DFT results

| Compound | Space group | Case | Functional | Formation energy per atom [eV per atom] | experiment |
|---|---|---|---|---|---|
| α-PtO2 | P-3m1, #164 | - | r²SCAN+rVV10 | -0.6 | PtO2 (phase not stated): formation enthalpy = -134 kJ/mol (298 K) |
| CaZrSe3 | C2/m | - | r²SCAN | -1.8 | - |
| YPd3Bi3 | P3, #143 | - | r²SCAN+rVV10 | -0.5 | - |
| Y2Zn6Ge3 | P-62m, #189 | - | r²SCAN | -0.4 | - |
| YCu3O3 | P2/c, #13 | - | HSE06 | -1.6 | - |
| Au10Se15S7O21 | P1, #1 | no spin | r²SCAN+rVV10 | -0.7 | - |
| Ti7Ge | P-6m2, #187 | - | r²SCAN | -0.1 | - |
| Ge2Te | P6_3/mmc, #194 | - | r²SCAN+rVV10 | 0.2 | - |
| WBi3 | P3m1, #156 | - | r²SCAN+rVV10 | 0.0 | - |
| Sc5C2 | I4_1/a, #88 | - | r²SCAN | -0.5 | - |
| LiCo2Rh | C2/m, #12 | - | r²SCAN | -0.1 | - |
| BaCaSn4 | R-3m, #166 | - | r²SCAN | -0.6 | - |
| BaIrTe3 | P2_1/c, #14 | - | r²SCAN | -1.0 | - |
| Bi3S5 | C2/m, #12 | - | r²SCAN+rVV10 | -0.4 | - |
| Ho2Te5O13 | P-1 | - | r²SCAN+rVV10 | -1.9 | - |
| Sr2GaOsO6 | R-3 | - | HSE06 | -2.1 | - |
| GeTeS | P-4, #81 | - | r²SCAN+rVV10 | -0.2 | - |
| NbCo2 | P4/mmm | - | r²SCAN+rVV10 | 0.0 | NbCo2 (Fd-3m): formation enthalpy = -13.7 kcal/mol (298 K) |
| Li2Co2Rh2Ga5 | Pmmn, #59 | - | r²SCAN | -0.4 | - |
| SrCaS2 | P4/nmm | - | r²SCAN | -2.4 | - |
| H6B8O15 | Aem2 | - | r²SCAN+rVV10 | -2.1 | - |
| Al3SbTe3 | R3m, #160 | - | r²SCAN | -0.4 | - |
| YSnVS5 | P2_1/m, #11 | - | r²SCAN+rVV10 | -1.3 | - |
| CaGe2Bi2 | P-1 | - | r²SCAN | -0.2 | - |
| Ba2V2Se5 | Pbam, #55 | - | r²SCAN | -1.5 | - |
| TeSe2 | P-3m1, #164 | - | r²SCAN+rVV10 | 0.0 | - |
| MgAlPO | P2, #3 | - | r²SCAN+rVV10 | -1.8 | - |
| V4CoC4 | I4/mmm | - | r²SCAN | -0.5 | - |
| CuCdSi3As5 | P21 | - | r²SCAN+rVV10 | -0.1 | - |
| BaLa3As3S | P4/mmm, #123 | - | r²SCAN | -1.9 | - |
| Al2VO4 | C2/m, #12 | - | r²SCAN+U | -3.0 | - |
| Pt3CTe | P-3m1, #164 | - | r²SCAN+rVV10 | 0.0 | - |